First-principles data

α-quartz SiO2(0001) with 9.7 geminal silanols per nm², surface O atom (bonded to H and Si, and to Al of the adsorbate; donating an H bond to O; level with the adsorbate-free surface's top heavy atom) beside the adsorbed product of the step O-H* + AlMe3 → O-AlMe2* + CH4, coverage 0.70 per nm² by PBEsol ΔSCF on r2SCAN+rVV10 geometries (remark: its lab check passed, but had no case like this; the product may have lower forms) -> core-level O 1s binding energy (from the vacuum level of the adsorbate-free surface, calibrated to one measured line) 539.22 eV, core-level O 1s binding-energy shift (relative to the substrate's own line) 1.24 eV
added Ir atom in a-GeO2, charge state q = 0, lowest-energy site per supercell, averaged over supercells by DFT-r2SCAN (remark: not checked against measurements; a learned potential made the glass) -> solution energy (against bulk Ir) 2.88 eV, solution energy (against a free Ir atom) -4.22 eV
amorphous InGaO_x (In/Ga = 2/1), Ga atom (bonded to 5 O; 3.14 Å from the defect) at interstitial H (charge -1; as a hydroxyl; nearest metals In at 2.5 Å, In at 2.6 Å, In at 2.7 Å, Ga at 2.8 Å and Ga at 3.1 Å) by HSE06 on r2SCAN geometries (remark: such values missed their lab check; a learned potential made the glass; metals trap two of the electrons, and in HSE06 such forms are almost never as stable as charge +1; includes a lasting rearrangement of the glass) -> quadrupole coupling C_Q of ⁷¹Ga 16.0 MHz
bare Ta(110) surface, Hf atom (in Cl3Hf; bonded to 3 Cl, and to 3 Ta of the surface) of the adsorbed product of the step HfCl4 → HfCl3* + Cl*, adsorbed at an areal density of 0.81/nm² by RPBE ΔSCF on r2SCAN+rVV10 geometries (remark: not checked against measurements; the product may have lower forms; less sure for a transition metal in a compound) -> core-level Hf 4f7/2 binding-energy shift (relative to Hf bonded to 4 Cl in gaseous HfCl4, after adding the adsorbate-free surface's work function) -4.24 eV
bare 4H-SiC(11-20), N atom (bonded to 2 C and Si, and to Si of the surface) of intact adsorbed SiMe3(NMe2), coverage 0.93 per nm² by r2SCAN ΔSCF on r2SCAN+rVV10 geometries (remark: its lab check passed, but had no case like this; at best metastable, as a reacted form is lower) -> core-level N 1s binding energy (from the vacuum level of the adsorbate-free surface, calibrated to one measured line) 405.47 eV
gaseous AlMe2(iPr-amd), name: (N,N'-diisopropylacetamidinato)dimethylaluminium by G0W0@ωB97X-D3(BJ)//ωB97X-D3(BJ) (remark: not checked against measurements) -> binding energy of occupied level 20 (counted from the highest, with levels of like energy grouped) 19.0 eV, binding energy of occupied level 21 (counted from the highest, with levels of like energy grouped) 20.4 eV, binding energy of occupied level 22 (counted from the highest, with levels of like energy grouped) 21.0 eV, binding energy of occupied level 23 (counted from the highest, with levels of like energy grouped) 22.4 eV, binding energy of occupied level 24 (counted from the highest, with levels of like energy grouped) 23.7 eV, binding energy of occupied level 25 (counted from the highest, with levels of like energy grouped) 23.8 eV
zinc monoxide (ZnO), pair made of Na replacing Zn and Ag replacing Zn, energetically preferred configuration in each charge state by DFT-r2SCAN (remark: the pair may not be bound; not checked against measurements) -> transition level above valence band (-1/-2) 1.15 eV, pressure coefficient of the transition level's height above the valence band (-1/-2) 5 meV/GPa, pressure coefficient of the transition level's depth below the conduction band (-1/-2) 6 meV/GPa
pristine bixbyite In2O3(111) surface, ligand transfer O* + MoF6 → O-MoF5* + F*, which hands F to a top In atom (originally bonded to 5 O), 1.78 nm² surface cell by rev-vdW-DF2//r2SCAN+rVV10 (remark: not checked against measurements) -> adsorption energy before reaction (negative if bound) -1.26 eV
aluminium nitride (AlN), pair made of Hf replacing Al and Ga replacing Al, charge -1, atom: Hf with 4 N at 2.02 to 2.19 Å, part of the defect by PBEsol ΔSCF on r2SCAN geometries (remark: such values missed their lab check, which had only other elements; the frozen core may make Hf's shifts 10 to 20% too large) -> core-level Hf 4f binding-energy shift (relative to Hf on Al's site at charge +1) -1.70 eV
interstitial H defect in the near-interface region of an amorphous Al2O3/monolayer MoS2 stack, 0.4 Å into the monolayer MoS2 from interface 2, bonded to 1 O at charge +1, bonded to 1 Al at charge -1, Fermi level at the VBM of monolayer MoS2, against H2 molecules by r2SCAN+rVV10 (remark: one site in one model; not converged with the cell's size; its depth differs with its charge; not checked against measurements) -> formation energy (charge -1) 1.55 eV
tantalum(III) nitride (TaN) in #189, Si replacing Ta, lowest-energy inequivalent site, rich limits bounded by the elemental phases or spontaneous vacancy formation, competing compounds not considered by RPBE on r2SCAN geometries (remark: not checked against measurements; may not be converged with the cell's size) -> solution energy (Ta-rich, Si from bulk Si) 2.63 eV, solution energy (N-rich, Si from bulk Si) 0.66 eV
heavily Ce-doped α-Ga2O3 (R-3c), [Ce] = 6.5×10²⁰ cm⁻³ (1.56% of Ga sites), non-SOC calculation, ordered array of neutral impurities, host at its undoped r2SCAN lattice constants by TASK on r2SCAN geometries (remark: not checked against measurements; one dopant per cell can't show mixed charge states; dopant states pin the Fermi level, so the carrier count is an estimate) -> number of free electrons per dopant 0.17
F_O in amorphous In-Ga-Zn-O (In:Ga:Zn = 1:3:6), site-averaged by DD-PBE0 (remark: a learned potential made the glass; not checked against measurements; some of its traps are shallow in r2SCAN, and may ionise in a larger cell) -> transition level below conduction band (+1/-1) -0.08 eV
one Y atom on substrate-free monolayer 1H-MoSe2 with a Mo-centred vacancy complex that includes all six Se neighbours, three from each face by rev-vdW-DF2 on r2SCAN+rVV10 geometries (remark: not checked against measurements; the empty opening is metastable; leaving the opening costs more) -> barrier to pass through the sheet from its deepest site 0.34 eV
wurtzite AlN with Zr on 6.25% of the cation sites and compensating vacancies on 2.08% of the cation sites, (0001) film at -1% biaxial strain, one quasi-random Al44Zr3N48 cell, uniform polarization reversal through the layered hexagonal structure by DFT-r2SCAN (remark: not checked against measurements) -> switching barrier 404.4 meV per formula unit, energy of the reversed state relative to the start, with the dopants left in place 0.2 meV per formula unit, spontaneous polarization (half the charge switched along c) 130.9 μC/cm²
HfO2 on SiO2/Si(001), interstitial H (charge -1; 0.9 Å into the Si from the Si/SiO2 interface at the channel's upper face; nearest its centre are H at 0.0 Å, Si at 1.6 Å and O at 2.3 Å) in a stack by PBEsol on HSE06 geometries (remark: atoms' shifts narrowly missed their lab check; one small model of the interface) -> initial-state Si 2p binding-energy shift caused by the defect (mean over 2 atoms 3.0 Å from the defect's centre) -0.40 eV, initial-state Si 2p binding-energy shift caused by the defect (one atom 3.2 Å from the defect's centre) -0.27 eV, initial-state Si 2p binding-energy shift caused by the defect (one atom 3.3 Å from the defect's centre) -0.27 eV, initial-state O 1s binding-energy shift caused by the defect (one atom 3.3 Å from the defect's centre) -1.02 eV, initial-state Si 2p binding-energy shift caused by the defect (one atom 3.4 Å from the defect's centre) -0.50 eV, initial-state Si 2p binding-energy shift caused by the defect (one atom 3.6 Å from the defect's centre) -0.25 eV
SrO-terminated, hydroxylated and reconstructed tetragonal SrTiO3(001) surface with two-Sr-bridging OH and lattice OH, after exchanging 1.7 OH per nm² for F, 1.21 nm² surface cell by r2SCAN+rVV10 -> highest occupied level of the slab's upper half (relative to vacuum) -5.52 eV, lowest unoccupied level of the slab's upper half (relative to vacuum) -2.94 eV
baddeleyite (zirconium(IV) oxide), pair made of N replacing O and N replacing O, charge +1, spin 1/2, on the O site with 3 Zr at a mean 2.09 Å and the O site with 3 Zr at a mean 2.09 Å, about C1 symmetry, nucleus: Zr with 5 O at 2.10 to 2.19 Å and 2 N at 2.11 to 2.21 Å, 2.11 Å from the atom with the most spin by DFT-HSE06 -> quadrupole coupling eQVzz/h of ⁹¹Zr -45.5 MHz, field-gradient asymmetry η 0.87, net spin on the atom (in its Voronoi cell) -0.002 electrons, net s spin on the atom (in its PAW sphere) -0.001 electrons, net d spin on the atom (in its PAW sphere) -0.005 electrons
RuTi in Pm-3m, Nb migration by the vacancy mechanism, on Ti's site, paired with a vacancy of Ti by PBEsol on r2SCAN geometries (remark: not checked against measurements) -> solute-vacancy binding energy (positive if they attract) 0.17 eV
breaking of the Ta-O bond in a cluster model of Ta2O5, TaO(OH)2-OTaO(OH)2, on reaction with HF in the aqueous phase, explicit solvation by 4 further H2O, 1 mol dm⁻³ etchant, mechanism in which the metal first coordinates the new ligand by LC-ωPBE-D3(BJ)/SMD//B3LYP-D4 (remark: this method missed its lab check; the vibrations don't confirm a saddle; the metal has fewer neighbors than in many solids, so may react far more easily than its film; the metal may hold too few waters; ωB97M-V's barriers on metals are below measured ones; forms with a further bridge, which can be much lower, were left out) -> Gibbs energy barrier at 25 °C (largest rise from the reactants or any minimum reached first) 67.4 kJ/mol, log10 of the Eyring rate per bond in s⁻¹ (25 °C, 1 mol/L of etchant) 1.0
amorphous GaZnO_x (Ga/Zn = 5/1), O atom (bonded to 2 Ga and 1 Zn; 3.53 Å from the defect) at interstitial H (charge -1; as a hydroxyl; nearest metals Ga at 2.4 Å, Ga at 2.5 Å, Ga at 2.9 Å, Ga at 3.0 Å and Ga at 3.2 Å) by LAK on r2SCAN geometries (remark: such values missed their lab check; a learned potential made the glass; metals trap two of the electrons; includes a lasting rearrangement of the glass; the sign means little, as η is near 1) -> quadrupole coupling C_Q of ¹⁷O -4.90 MHz
the gas-phase protolysis GeCl3NH2 + NH3 → GeCl2(NH2)2 + HCl by CCSD(T)//ωB97X-D3(BJ) (remark: the same calculation in ωB97M-V missed its lab check on activation energies; its basis overbinds saddles with such heavy atoms, so the barrier is probably too low) -> activation enthalpy at 298 K (from separated reactants, singlet path) 33.7 kJ/mol
Ir(acac)3* → Ir(CH3C(O)CC(CH3)O)(acac)2* + H* on Si-modified Ir(211) (Si coverage 2.2 nm⁻²), 1.82 nm² cell, acac: acetylacetonate by harmonic transition-state theory on optB88-vdW//rev-vdW-DF2 (remark: the same calculation in rev-vdW-DF2 missed its lab check on clean surfaces' barriers; the barrier may be far too high, as the path may not begin at the reactant's lowest pose; may be too fast, as any rise to the separated fragments isn't counted) -> log10 of the forward rate constant in s⁻¹ (200 °C) 3.9, log10 of the forward rate constant in s⁻¹ (300 °C) 5.5, log10 of the forward rate constant in s⁻¹ (400 °C) 6.7, log10 of the reaction probability per collision from the gas (300 °C) 0.0
one S atom filling a single Si vacancy in the top atomic layer of the Si-terminated (021) facet of ZrSi2, unit-cell axes c < a < b by rev-vdW-DF2 (remark: this method missed its lab check on pure metals) -> substitution energy (S taken from gaseous H2S minus H2, Si returned to solid Si) -1.81 eV, segregation energy (from the like site 5.6 Å deep, negative if this site is favored) -1.75 eV